Simulation summary

formula & symmetry & system & functional & remark & result \\
\hline
monoclinic zirconium oxide & P2$_{1}$/c, no. 14 & carbon in an interstitial position ($\mathrm{C_{i}}$), charge +3, spin 1/2, about C1 symmetry, nucleus: Zr with 7 O at 2.03 to 2.25 Å and 1 C at 2.65 Å, 2.65 Å from the atom with the most spin & HSE & this charge is never the stable one & N↑ − N↓ in the atom's Voronoi cell 0.007 electrons; s-projected spin magnetization within the atom's PAW sphere 0.001 electrons; d contribution to the site's PAW-sphere spin magnetisation 0.004 electrons \\
cubic diamond (carbon) & - & substitutional oxygen impurity (OC), charge +1, spin 1/2, about C3v symmetry, nucleus: C with 3 C at 1.48 Å, with the most spin & r2SCAN on HSE06 geometries & - & N↑ − N↓ in the atom's Voronoi cell 0.671 electrons \\
diamond cubic elemental silicon & - & nitrogen–vacancy pair (VSi–NSi), charge 0, spin 1/2, about Cs symmetry, nucleus: Si with 3 Si at 2.36 to 2.48 Å, 3.65 Å from the atom with the most spin, mean of 2 alike & PBEsol on HSE06 geometries & - & N↑ − N↓ in the atom's Voronoi cell 0.036 electrons \\
monoclinic HfO2 & P21/c & Au on Hf's site, charge 0, spin 1/2, about C1 symmetry, nucleus: Hf with 7 O at 2.04 to 2.25 Å, 3.49 Å from the atom with the most spin & r2SCAN on HSE06 geometries & this charge is never the stable one & N↑ − N↓ in the atom's Voronoi cell -0.001 electrons \\